Calculated properties

the aqueous conversion of [Hf(HPO4)(H2PO4)(OH)3(H2O)]²⁻ (distorted octahedral, singlet, ligand bound by 2 phosphoryl O, protonated at phosphoryl O ×3) to [Hf(HPO4)2(OH)2]²⁻ (octahedral, singlet, ligand bound by 4 phosphoryl O, protonated at phosphoryl O ×2), balanced by liquid water; ligand, in any protonation state: phosphate / LC-ωPBE-D3(BJ)/SMD//B3LYP-D4 with no outer waters (remark: not checked against measurements) / change in standard Gibbs free energy at 25 °C -2.9 kJ mol⁻¹
aqueous conversion of [Ti(C10H14N2O8)(H2O)2]²⁺ (dodecahedral, singlet, ligand bound by 2 amine N and 4 carboxyl O, protonated at carboxyl O ×2) to [Ti(C10H14N2O8)(H2O)]²⁺ (pentagonal bipyramidal, singlet, ligand bound by 2 amine N and 4 carboxyl O, protonated at carboxyl O ×2), balanced by liquid water; ligand, in any protonation state: ethylenediaminetetraacetate / r²SCAN-D4/SMD//B3LYP-D4 with no outer waters (remark: not checked against measurements) / change in standard Gibbs free energy at 25 °C -4.9 kJ mol⁻¹
aqueous conversion of [Ca(SO4)(OH)(H2O)5]⁻ (distorted pentagonal bipyramidal, singlet, ligand bound by 1 sulfuryl O) to [Ca(SO4)(OH)(H2O)4]⁻ (pentagonal bipyramidal, singlet, ligand bound by 2 sulfuryl O), balanced by liquid water; ligand, in any protonation state: sulfate / r²SCAN-D4/SMD//B3LYP-D4 with no outer waters (remark: not checked against measurements) / change in standard Gibbs free energy at 25 °C 3.2 kJ mol⁻¹
aqueous conversion of [WOF(OH)3]⁻ (trigonal bipyramidal, doublet) to [WOF(OH)3(H2O)]⁻ (octahedral, doublet), balanced with H2O(l) / ωB97M-V/SMD//B3LYP-D4 with 12 explicit outer waters and a learned potential's vibrations (remark: not checked against measurements; unsure by about 10 kJ/mol) / change in standard Gibbs free energy at 25 °C 13.0 kJ mol⁻¹
aqueous conversion of [As(PO4)(OH)2]²⁻ (trigonal pyramidal, singlet, ligand bound by 1 phosphoryl O) to [AsO(HPO4)(OH)]²⁻ (trigonal pyramidal, singlet, ligand bound by 1 phosphoryl O, protonated at phosphoryl O), balanced by liquid water; ligand, in any protonation state: phosphate / ωB97M-V/SMD//B3LYP-D4 with no outer waters (remark: not checked against measurements) / change in standard Gibbs free energy at 25 °C 10.8 kJ mol⁻¹
aqueous conversion of [Mn(C2H5NO2)(OH)(H2O)4]²⁺ (octahedral, quintet, ligand bound by 1 carboxyl O, protonated at amine N) to [Mn(C2H4NO2)(H2O)4]²⁺ (octahedral, quintet, ligand bound by 1 amine N and 1 carboxyl O), balanced by liquid water; ligand, in any protonation state: glycinate / ωB97M-V/SMD//B3LYP-D4 with no outer waters (remark: not checked against measurements) / change in standard Gibbs free energy at 25 °C 3.8 kJ mol⁻¹
aqueous conversion of [Sr(C6H4O2)(OH)(H2O)6]⁻ (distorted capped square antiprismatic, singlet, ligand bound by 2 phenolic O) to [Sr(C6H4O2)(OH)(H2O)4]⁻ (capped trigonal prismatic, singlet, ligand bound by 2 phenolic O), balanced by liquid water; ligand, in any protonation state: catecholate / r²SCAN-D4/SMD//B3LYP-D4 with no outer waters (remark: not checked against measurements) / change in standard Gibbs free energy at 25 °C 15.4 kJ mol⁻¹
aqueous conversion of [VO(NH3)(OH)(H2O)3]⁺ (distorted octahedral, doublet) to [VO(NH3)(OH)(H2O)2]⁺ (trigonal bipyramidal, doublet), balanced with H2O(l) / ωB97M-V/SMD//B3LYP-D4 with no outer waters (remark: not checked against measurements) / change in standard Gibbs free energy at 25 °C 0.9 kJ mol⁻¹
aqueous conversion of [Ti(C5H7O2)2(H2O)2]²⁺ (octahedral, singlet, ligand bound by 4 carbonyl O) to [Ti(C5H7O2)(C5H8O2)(OH)(H2O)]²⁺ (octahedral, singlet, ligand bound by 4 carbonyl O, protonated at C), balanced by liquid water; ligand, in any protonation state: acetylacetonate / PBE0-D3(BJ)/SMD//B3LYP-D4 with no outer waters (remark: not checked against measurements) / change in standard Gibbs free energy at 25 °C 6.7 kJ mol⁻¹
aqueous conversion of [Pb(C3H4N2)2(H2O)4]²⁺ (distorted pentagonal pyramidal, singlet, ligand bound by 2 ring N, protonated at ring N ×2) to [Pb(C3H4N2)2(H2O)2]²⁺ (seesaw, singlet, ligand bound by 2 ring N, protonated at ring N ×2), balanced by liquid water; ligand, in any protonation state: pyrazole / LC-ωPBE-D3(BJ)/SMD//B3LYP-D4 with no outer waters (remark: not checked against measurements) / change in standard Gibbs free energy at 25 °C -19.6 kJ mol⁻¹
aqueous conversion of [AsO2(HPO4)(OH)]²⁻ (tetrahedral, singlet, ligand bound by 1 phosphoryl O, protonated at phosphoryl O) to [As(PO4)(OH)4]²⁻ (trigonal bipyramidal, singlet, ligand bound by 1 phosphoryl O), balanced by liquid water; ligand, in any protonation state: phosphate / r²SCAN-D4/SMD//B3LYP-D4 with no outer waters (remark: not checked against measurements) / change in standard Gibbs free energy at 25 °C 20.9 kJ mol⁻¹
aqueous conversion of [Mn(C4H4O6)(H2O)4]⁺ (octahedral, quintet, ligand bound by 1 alcohol O and 1 carboxyl O, protonated at alcohol O and carboxyl O) to [Mn(C4H5O6)(OH)(H2O)4]⁺ (octahedral, quintet, ligand bound by 1 carboxyl O, protonated at alcohol O ×2 and carboxyl O), balanced by liquid water; ligand, in any protonation state: L-tartrate / LC-ωPBE-D3(BJ)/SMD//B3LYP-D4 with no outer waters (remark: not checked against measurements) / change in standard Gibbs free energy at 25 °C 32.4 kJ mol⁻¹
aqueous conversion of [WO2(C2H4O2)(OH)(H2O)]⁻ (distorted octahedral, singlet, ligand bound by 2 alcohol O) to [WO2(C2H4O2)(OH)]⁻ (trigonal bipyramidal, singlet, ligand bound by 2 alcohol O), balanced by liquid water; ligand, in any protonation state: ethylene glycol / ωB97M-V/SMD//B3LYP-D4 with no outer waters (remark: not checked against measurements) / change in standard Gibbs free energy at 25 °C -9.9 kJ mol⁻¹
the aqueous conversion of [Ce(HO2)(O2)(H2O)5]⁺ (roughly capped square antiprismatic, singlet, ligand bound by 3 O and 1 OH, protonated at coordinated O) to [Ce(HO2)(O2)(H2O)3]⁺ (capped trigonal prismatic, singlet, ligand bound by 3 O and 1 OH, protonated at coordinated O), balanced by liquid water; ligand, in any protonation state: peroxide / LC-ωPBE-D3(BJ)/SMD//B3LYP-D4 with no outer waters (remark: not checked against measurements) / change in standard Gibbs free energy at 25 °C -7.2 kJ mol⁻¹
aqueous conversion of [La(C3H3O4)(H2O)8]²⁺ (tricapped trigonal prismatic, singlet, ligand bound by 1 carboxyl O, protonated at carboxyl O) to [La(C3H3O4)(H2O)7]²⁺ (square antiprismatic, singlet, ligand bound by 1 carboxyl O, protonated at carboxyl O), balanced by liquid water; ligand, in any protonation state: malonate / r²SCAN-D4/SMD//B3LYP-D4 with no outer waters (remark: not checked against measurements) / change in standard Gibbs free energy at 25 °C -0.1 kJ mol⁻¹
aqueous conversion of [Cu(C6H8N3O2)(H2O)4]⁺ (octahedral, doublet, ligand bound by 1 amine N and 1 ring N, protonated at ring N) to [Cu(C6H8N3O2)(H2O)2]⁺ (square pyramidal, doublet, ligand bound by 1 amine N, 1 carboxyl O and 1 ring N, protonated at ring N), balanced by liquid water; ligand, in any protonation state: L-histidinate / r²SCAN-D4/SMD//B3LYP-D4 with no outer waters (remark: not checked against measurements) / change in standard Gibbs free energy at 25 °C -6.6 kJ mol⁻¹
the aqueous conversion of [Bi(C2O4)(OH)(H2O)3] (pentagonal pyramidal, singlet, ligand bound by 2 carboxyl O) to [Bi(C2O4)(OH)(H2O)2] (square pyramidal, singlet, ligand bound by 2 carboxyl O), balanced by liquid water; ligand, in any protonation state: oxalate / r²SCAN-D4/SMD//B3LYP-D4 with no outer waters (remark: not checked against measurements) / change in standard Gibbs free energy at 25 °C -2.0 kJ mol⁻¹
aqueous conversion of [Cu(C4H5NO4)(H2O)2] (square pyramidal, doublet, ligand bound by 1 amine N and 2 carboxyl O) to [Cu(C4H5NO4)(H2O)3] (square pyramidal, doublet, ligand bound by 1 amine N and 1 carboxyl O), balanced by liquid water; ligand, in any protonation state: L-aspartate / ωB97M-V/SMD//B3LYP-D4 with no outer waters (remark: not checked against measurements) / change in standard Gibbs free energy at 25 °C 2.0 kJ mol⁻¹
aqueous conversion of [Mn(HNO3)(OH)(H2O)4]²⁺ (octahedral, quintet, ligand bound by 1 O, protonated at O) to [Mn(NO3)(H2O)4]²⁺ (octahedral, quintet, ligand bound by 2 O), balanced by liquid water; ligand, in any protonation state: nitrate / PBE0-D3(BJ)/SMD//B3LYP-D4 with no outer waters (remark: not checked against measurements) / change in standard Gibbs free energy at 25 °C 11.2 kJ mol⁻¹
aqueous conversion of [Sn(C3H2O4)2]²⁻ (seesaw, singlet, ligand bound by 4 carboxyl O) to [Sn(C3H2O4)2(H2O)]²⁻ (seesaw, singlet, ligand bound by 3 carboxyl O), balanced by liquid water; ligand, in any protonation state: malonate / ωB97M-V/SMD//B3LYP-D4 with no outer waters (remark: not checked against measurements) / change in standard Gibbs free energy at 25 °C 23.8 kJ mol⁻¹
aqueous conversion of [Ta(C7H4O3)(OH)3(H2O)] (distorted octahedral, singlet, ligand bound by 1 carboxyl O and 1 phenolic O) to [Ta(C7H5O3)(OH)4(H2O)] (octahedral, singlet, ligand bound by 1 carboxyl O, protonated at phenolic O), balanced by liquid water; ligand, in any protonation state: salicylate / ωB97M-V/SMD//B3LYP-D4 with no outer waters (remark: not checked against measurements) / change in standard Gibbs free energy at 25 °C 18.6 kJ mol⁻¹
aqueous conversion of [NbO(C10H13N2O8)(H2O)] (pentagonal bipyramidal, singlet, ligand bound by 2 amine N and 3 carboxyl O, protonated at carboxyl O) to [Nb(C10H12N2O8)(OH)] (pentagonal bipyramidal, singlet, ligand bound by 2 amine N and 4 carboxyl O), balanced by liquid water; ligand, in any protonation state: ethylenediaminetetraacetate / ωB97M-V/SMD//B3LYP-D4 with 12 explicit outer waters and a learned potential's vibrations (remark: not checked against measurements; unsure by about 10 kJ/mol) / change in standard Gibbs free energy at 25 °C 20.0 kJ mol⁻¹
aqueous conversion of [TiO(C3H3O4)(H2O)3]⁺ (distorted octahedral, singlet, ligand bound by 2 carboxyl O, protonated at carboxyl O) to [Ti(C3H2O4)(OH)(H2O)3]⁺ (octahedral, singlet, ligand bound by 2 carboxyl O), balanced by liquid water; ligand, in any protonation state: malonate / LC-ωPBE-D3(BJ)/SMD//B3LYP-D4 with no outer waters (remark: not checked against measurements) / change in standard Gibbs free energy at 25 °C 12.5 kJ mol⁻¹
the aqueous conversion of [Te(C2H3O2)(OH)3(H2O)] (distorted square pyramidal, singlet, ligand bound by 1 carboxyl O) to [TeO(C2H4O2)(OH)2] (seesaw, singlet, ligand bound by 1 carboxyl O, protonated at carboxyl O), balanced by liquid water; ligand, in any protonation state: acetate / r²SCAN-D4/SMD//B3LYP-D4 with no outer waters (remark: not checked against measurements) / change in standard Gibbs free energy at 25 °C -1.4 kJ mol⁻¹
aqueous conversion of [Bi(NH2OH)(OH)(H2O)5]²⁺ (capped octahedral, singlet, ligand bound by 1 amine N, protonated at O on N) to [Bi(NH2OH)(OH)(H2O)5]²⁺ (capped trigonal prismatic, singlet, ligand bound by 1 O on N, protonated at amine N), ligand, in any protonation state: hydroxylamine / ωB97M-V/SMD//B3LYP-D4 with 12 explicit outer waters and a learned potential's vibrations (remark: not checked against measurements; unsure by about 10 kJ/mol) / change in standard Gibbs free energy at 25 °C 2.0 kJ mol⁻¹
aqueous conversion of [La(C5H7O2)(OH)(H2O)4]⁺ (distorted pentagonal bipyramidal, singlet, ligand bound by 2 carbonyl O) to [La(C5H7O2)(OH)(H2O)2]⁺ (trigonal bipyramidal, singlet, ligand bound by 2 carbonyl O), balanced by liquid water; ligand, in any protonation state: acetylacetonate / LC-ωPBE-D3(BJ)/SMD//B3LYP-D4 with no outer waters (remark: not checked against measurements) / change in standard Gibbs free energy at 25 °C -5.1 kJ mol⁻¹
aqueous conversion of [Co(H3SiO4)(OH)(H2O)4]⁺ (octahedral, singlet, ligand bound by 1 O, protonated at O ×3) to [Co(H3SiO4)(OH)(H2O)3]⁺ (trigonal bipyramidal, quintet, ligand bound by 1 O, protonated at O ×3), balanced by liquid water; ligand, in any protonation state: silicate / PBE0-D3(BJ)/SMD//B3LYP-D4 with no outer waters (remark: not checked against measurements) / change in standard Gibbs free energy at 25 °C -30.5 kJ mol⁻¹
the aqueous conversion of [La(C4H3O6)(H2O)6] (tricapped trigonal prismatic, singlet, ligand bound by 1 alcohol O, 1 alcohol OH and 1 carboxyl O, protonated at coordinated alcohol O) to [La(C4H3O6)(H2O)5] (square antiprismatic, singlet, ligand bound by 1 alcohol O, 1 alcohol OH and 1 carboxyl O, protonated at coordinated alcohol O), balanced by liquid water; ligand, in any protonation state: L-tartrate / ωB97M-V/SMD//B3LYP-D4 with 12 explicit outer waters and a learned potential's vibrations (remark: not checked against measurements; unsure by about 10 kJ/mol) / change in standard Gibbs free energy at 25 °C 11.0 kJ mol⁻¹
aqueous conversion of [Sn(C6H5O7)(OH)2(H2O)]⁻ (octahedral, singlet, ligand bound by 1 alcohol O and 2 carboxyl O, protonated at carboxyl O) to [Sn(C6H6O7)(OH)3(H2O)]⁻ (octahedral, singlet, ligand bound by 1 alcohol O and 1 carboxyl O, protonated at carboxyl O ×2), balanced by liquid water; ligand, in any protonation state: citrate / r²SCAN-D4/SMD//B3LYP-D4 with no outer waters (remark: not checked against measurements) / change in standard Gibbs free energy at 25 °C 26.7 kJ mol⁻¹
aqueous conversion of [TaO(C5H7O2)2(OH)] (distorted octahedral, singlet, ligand bound by 4 carbonyl O) to [TaO(C5H7O2)(C5H8O2)(OH)2] (octahedral, singlet, ligand bound by 3 carbonyl O, protonated at carbonyl O), balanced by liquid water; ligand, in any protonation state: acetylacetonate / LC-ωPBE-D3(BJ)/SMD//B3LYP-D4 with no outer waters (remark: not checked against measurements) / change in standard Gibbs free energy at 25 °C 26.9 kJ mol⁻¹
aqueous conversion of [Cd(C2H7NO)(OH)(H2O)4]⁺ (octahedral, singlet, ligand bound by 1 amine N, protonated at alcohol O) to [Cd(C2H7NO)(OH)(H2O)]⁺ (tetrahedral, singlet, ligand bound by 1 alcohol OH and 1 amine N, protonated at coordinated alcohol O), balanced by liquid water; ligand, in any protonation state: ethanolamine / LC-ωPBE-D3(BJ)/SMD//B3LYP-D4 with no outer waters (remark: not checked against measurements) / change in standard Gibbs free energy at 25 °C -19.6 kJ mol⁻¹
aqueous conversion of [Y(C2HO4)(H2O)6]²⁺ (square antiprismatic, singlet, ligand bound by 2 carboxyl O, protonated at carboxyl O) to [Y(C2HO4)(H2O)8]²⁺ (capped square antiprismatic, singlet, ligand bound by 1 carboxyl O, protonated at carboxyl O), balanced by liquid water; ligand, in any protonation state: oxalate / PBE0-D3(BJ)/SMD//B3LYP-D4 with no outer waters (remark: not checked against measurements) / change in standard Gibbs free energy at 25 °C 30.1 kJ mol⁻¹